| Formula | Space group | Case | experimental value | Method | Remark | Energy of formation [eV per atom] |
|---|---|---|---|---|---|---|
| Cu3V2O8 | P21/c | - | - | GGA-PBEsol | not the ground state | -1.51 |
| tetragonal FeRh2Ge | I4/mmm, No. 139 | - | - | WC | doubtful: it includes the strain energy of another functional's geometry | -0.32 |
| orthorhombic BaZnInGa2 | Imm2, No. 44 | - | - | LDA | doubtful: it includes the strain energy of another functional's geometry | -0.40 |
| monoclinic Zr6N5O | C2/m, No. 12 | - | - | TM | doubtful: it includes the strain energy of another functional's geometry | -2.01 |
| cubic SrLaAgIn | F-43m, No. 216 | - | - | HSE06 | doubtful: it includes the strain energy of another functional's geometry | -0.40 |
| Ni12AgSn3 | P4/mmm | - | - | optB88-vdW | doubtful: it includes the strain energy of another functional's geometry | 0.03 |
| orthorhombic SrNi2Ga2 | Fddd, No. 70 | - | - | HSE06 | doubtful: it includes the strain energy of another functional's geometry | -0.40 |
| Pd5Zn4Al | P4/mmm | - | - | HSE06 | doubtful: it includes the strain energy of another functional's geometry | -0.79 |
| tetragonal CoPt2 | I4/mmm, No. 139 | - | - | GAM | doubtful: it includes the strain energy of another functional's geometry | -0.10 |
| hexagonal AlB2 | P6/mmm, No. 191 | - | formation enthalpy = -67 kJ/mol (hexagonal) | SevenNet-0 (machine-learned potential) | - | -0.07 |
| Zr5Fe4Co | P4/mmm | - | - | r²SCAN | - | -0.09 |
| monoclinic PtSnNb2S8 | Pm, No. 6 | two-dimensional (2D) nanosheet, thickness 1 layer | - | mBEEF | doubtful: it includes the strain energy of another functional's geometry | -0.69 |